Calculated properties

Sc₃Al₂InN₆ (#1), ordered Cm structure
functional: r2SCAN
atomic volume: 10.7 Å^3/atom

BaSO4 (Cmcm)
functional: SevenNet-0 (machine-learned potential)
bulk modulus B: 43 GPa
observed: BaSO4 (barite, Pnma): bulk modulus 58.2 GPa (single crystal, 298 K, adiabatic)

WHfSi₂O₈ (#44), biaxially strained by -1% in the (001) plane
functional: r2SCAN
maximum first-shell Hf–neighbour separation r_max: 2.207 angstrom
lattice strain perpendicular to the (001) planes: 0.567 %

CdZnS2 (P3m1)
functional: PET-OMAD-S (machine-learned potential)
lowest zone-center optical phonon frequency (negative if imaginary): 53.33 cm^-1

perovskite LaYO₃, relaxed from Pnma
functional: PBEsol
remark: doubtful: it includes the strain energy of another functional's geometry
ΔH_f: -3.55 eV per atom

WSSe, freestanding sheet, strained +3.2% along both in-plane axes
functional: LAK
electron effective mass: 0.30 mₑ

RbMgScN₂ (#115)
functional: PBE
ΔH_f: -0.80 eV per atom

MgCoO₂ (#123)
functional: LDA
magnetic moment: 0.38 μB per atom

MnFe₂CoNi₈ (#25), under uniaxial strain of -1.2% in the [010] direction
functional: PBE
length of lattice vector a: 3.554 angstrom
b-axis length: 3.529 angstrom
lattice parameter c: 10.68 angstrom
ρ_calc: 8.615 g cm⁻³
average nearest-neighbor distance: 2.487 angstrom
shortest Co–neighbor distance in the first coordination shell: 2.465 angstrom

CaZn₃O₄ (#160)
functional: PBE
atomic volume: 13.8 Å^3/atom

Mg₂ZrTiO₆ (#225)
functional: rigid-ion Morse (force field)
atomic volume: 12.5 Å^3/atom

Ti₂HfCN₂ (#156), under uniaxial strain of +3% in the [0001] direction
functional: PBE
atomic volume: 10.7 Å^3/atom

ZrWS4 (Pc)
functional: GFN1-xTB (tight binding)
bulk modulus B: 66 GPa

MgCd₂Zn₂S₅ (#160), at 2 GPa
functional: WC
reciprocal of the direction-averaged inverse hole effective mass: 0.458 mₑ

Bi₂FeAlO₆ (#146)
functional: PBE
remark: doubtful: it includes the strain energy of another functional's geometry
ΔH_f: -1.61 eV per atom

TiTaAl₆ (#123), biaxially strained by +0.5% in the (001) plane
functional: r2SCAN
calculated bandgap energy: 0.00 eV